amorphous InGaZnO₄ with a surface OH density of 6.9 nm⁻², band of the wag of SiH2 bonded to two O (mixed with the antisymmetric Si-O stretch of O bonded to Ga and Si; one mode per cell) at the reacting site after the step O-H* + O-SiH2(NEt2)* → (O)2SiH2* + HNEt2 (earlier: SiH2(NEt2)2 binds at O-H and loses NEt2 as HNEt2), 1.2 nm² per periodic cell; DFT (PBEsol) (remark: not checked against measurements; one small patch, and a learned potential made the glass; the product may have lower forms; rough, from few k-points); infrared intensity per cell, sum of the two in-plane polarizations: 320 km/mol
α-cristobalite SiO₂(101) with a single-silanol density of 4.9 nm⁻², band of the Mo-O stretch of O bonded to Mo and Si (mixed with the Si-O stretch of O bonded to Mo and Si; one mode per cell) at the reacting site before the step O-MoCl4* + AlEt3 → O-MoEtCl3* + AlEt2Cl (earlier: MoCl5 binds at O-H and loses Cl as HCl), 1.6 nm² per periodic cell; r²SCAN+rVV10 (remark: not checked against measurements); infrared intensity I⊥ (per cell, field perpendicular to the surface plane): 370 km/mol
bare Mo(110), band of the bend of SiH bonded to three Mo (the lower in wavenumber of 2 such; one mode per cell) at the reacting site before the step SiH3* → SiH2* + H* (earlier: SiH4 dissociates at its bond to H), 1.1 nm² cell; DFT (PBEsol) (remark: not checked against measurements); infrared intensity I⊥ (per cell, field perpendicular to the surface plane): 1.4 km/mol
Si(001)-(2×1):H surface (termination intact outside the sites involved), band of the rock of GeH3 bonded to Si (mixed with the rock of GeH3 bonded to Ge; motion of the slab's own bonds; 2 modes per cell) at the reacting site after the step Ge2H6(g) → GeH3* + GeH3* (at the two atoms of one dimer (bare Si and bare Ge)), 2.4 nm² per periodic cell; rev-vdW-DF2 (remark: not checked against measurements; the product may have lower forms); infrared intensity I⊥ (per cell, field perpendicular to the surface plane): 0.8 km/mol
hydroxylated monoclinic ZrO2(-111), with 4.5 bridging OH per nm², band of the bend of OH bonded to Hf and Zr (mixed with the bend of OH bonded to Zr; the 3rd highest in wavenumber of 3 such; one mode per cell) at the reacting site after the step O-HfCl3* + H2O → O-HfCl2(OH)* + HCl (earlier: HfCl4 binds at O-H and loses Cl as HCl), 1.3 nm² cell; DFT (PBEsol) (remark: not checked against measurements; the product may have lower forms); infrared intensity I⊥ (per cell, field perpendicular to the surface plane): 0.1 km/mol
(0001) face of beta-Si₃N₄ carrying 6.0 NH₂ sites and 6.0 NH sites per nm², band of the skeletal bend at C bonded to Mo and O (mixed with the skeletal bend at Mo bonded to five C and N; one mode per cell) at the reacting site after the step Mo(CO)6 → Mo(CO)5* + CO, 1.5 nm² per periodic cell; r²SCAN+rVV10 (remark: not checked against measurements; the product may have lower forms); infrared intensity I⊥ (per cell, field perpendicular to the surface plane): 0.0 km/mol
Si0.5Ge0.5(100), with OH on each dimer's Si and H on its Ge, on alternate sides of the row, band of the Si-O stretch of OH bonded to Si (mixed with the bend of OH bonded to Si; motion of the slab's own bonds; one mode per cell) at the reacting site after the step O-H* + Hf(NMe2)4 → O-Hf(NMe2)3* + HNMe2, 1.2 nm² cell; r²SCAN+rVV10 (remark: not checked against measurements; one random arrangement of the alloy; the product may have lower forms); infrared intensity I⊥ (per cell, field perpendicular to the surface plane): 39 km/mol
clean Rh(111), band of the antisymmetric deformation of CH3 bonded to Al (mixed with the antisymmetric deformation of CH3 bonded to Al and Rh; 3 modes per cell) at the reacting site after the step AlMe3 → AlMe2* + Me*, 1.0 nm² per periodic cell; DFT (PBEsol) (remark: not checked against measurements; the product may have lower forms); infrared intensity I⊥ (per cell, field perpendicular to the surface plane): 0.1 km/mol
bare monoclinic HfO₂ (1̄11) slab, band of the torsion of CH3 bonded to N (the 3rd highest in wavenumber of 3 such; one mode per cell) at the reacting site after the step SiMe2(NMe2)2 → SiMe2(NMe2)* + NMe2*, 1.3 nm² per periodic cell; DFT (PBEsol) (remark: not checked against measurements; the product may have lower forms; less sure, as it couples to atoms that were held); infrared intensity I⊥ (per cell, field perpendicular to the surface plane): 0.3 km/mol